{"compound": "near-interface oxygen vacancy in a-HfO2/a-SiO2", "system": "at a depth of 2.0 Å in amorphous HfO2 from interface 1", "method": "HSE", "remark": "one site in one model; a metastable level; a nearby site is lower; a lower state of another sort isn't counted; this method missed its lab check", "(+1/0) charge transition level above the VBM of amorphous HfO2 [eV]": 3.71}
{"compound": "an O vacancy near the interface of amorphous HfO2 on amorphous Al2O3", "system": "5.0 Å into the amorphous Al2O3 from interface 1", "method": "r²SCAN", "remark": "one site in one model; a metastable level in HSE06; includes a wider rearrangement of the stack; a lower state of another sort isn't counted; an unsure charge correction; a lower structure may be missing; the same calculation in HSE06 missed its lab check", "(+2/+1) charge transition level above the VBM of amorphous HfO2 [eV]": 3.01}